HSE06 gives MgTeO4 (P2/c, monoclinic) a unit-cell parameter a of 4.688 Å, a unit cell dimension b of 5.589 Å, a c-axis length of 5.019 Å, a ρ_calc of 5.461 g/cm³, a mean nearest-neighbour (NN) spacing of 1.905 Å and an average distance between Te and its 6 nearest neighbours of 1.932 Å.

PBEsol gives substitutional Be on the Ni site in L12 PtNi3 (Pm-3m, cubic) (1 out of 24) a unit-cell parameter a of 3.593 Å, a mean dopant-site bond length (CN = 12) of 2.521 Å and a change in cell volume per atom of -0.664 %.

r2SCAN gives Cd substituting for Zn (next to 3 Hf, 8 Ni and 3 Zn) in HfNi3Zn2 (P-3m1) (1 in 12) a unit-cell parameter a of 4.188 Å, a c-axis length of 10.36 Å, a mean dopant-site bond length (CN = 14) of 2.772 Å and a change in cell volume per atom of 1.278 %.

r2SCAN gives intermetallic Mg3Pd2In (P4/mmm, tetragonal) a unit-cell parameter a of 3.102 Å, a c-axis length of 11.19 Å, a ρ_calc of 6.177 g/cm³, a mean nearest-neighbour (NN) spacing of 2.788 Å and a minimum atomic pair distance r_min of 2.720 Å.

r2SCAN gives substitutional Pb on the Si site in calcium copper silicide CaCu6Si2 (P4/mmm, tetragonal) (1 out of 8) a unit-cell parameter a of 4.101 Å, a c-axis length of 7.768 Å, a mean dopant-site bond length (CN = 6) of 2.625 Å and a change in cell volume per atom of 3.239 %.

r2SCAN predicts that substitutional S on the O site in rutile vanadium dioxide (1 out of 16) has a unit-cell parameter a of 4.817 Å, a c-axis length of 2.881 Å, a mean dopant-site bond length (CN = 3) of 2.350 Å and a change in cell volume per atom of 13.06 %.

PBEsol predicts that the strontium iodide SrI4 (P-1, triclinic) has a unit-cell parameter a of 6.213 Å, a unit cell dimension b of 8.713 Å and a c-axis length of 8.799 Å.

r2SCAN gives Fe substituting for Ga in D019 Mn3Ga (P63/mmc) (1 in 6) (remark: not the ground state) a unit-cell parameter a of 5.501 Å, a c-axis length of 4.448 Å, a mean dopant-site bond length (CN = 12) of 2.704 Å and a change in cell volume per atom of 1.099 %.

r2SCAN gives substitutional Bi on the Mg site in ordered Mg0.25Cd0.5Hg0.25S (Pm, monoclinic) (1 out of 4) a unit-cell parameter a of 6.788 Å, a unit cell dimension b of 4.234 Å, a c-axis length of 7.131 Å, a mean dopant-site bond length (CN = 4) of 2.715 Å and a change in cell volume per atom of 3.119 %.

r2SCAN gives V2S3 (vanadium sesquisulfide) (R-3c, rhombohedral) a unit-cell parameter a of 5.686 Å, a c-axis length of 16.66 Å, a ρ_calc of 4.229 g/cm³, a mean nearest-neighbour (NN) spacing of 2.332 Å and a minimum atomic pair distance r_min of 2.332 Å. When V2S3 (phase not stated) is measured, the density is 4.7 g/cm³ (288 to 298 K).

r2SCAN gives the lead hafnium titanium oxide Pb3Hf2TiO9 (P3m1, trigonal) a unit-cell parameter a of 5.747 Å and a c-axis length of 7.127 Å.

PBEsol gives substitutional Si on the Ga site (site 5 of 6) in gallium aluminum antimonide Ga6AlSb7 (P1, triclinic) (1 out of 12) a unit-cell parameter a of 4.356 Å, a unit cell dimension b of 9.651 Å, a c-axis length of 10.60 Å, a mean dopant-site bond length (CN = 4) of 2.626 Å and a change in cell volume per atom of 0.760 %.